Calculated properties

Q: What does DFT (r2SCAN) give for a C_i center in O2Si in I-42d (remark: with one O atom pushed out of its site)?
A: The volume that one added C atom takes up is 18.1 Å³.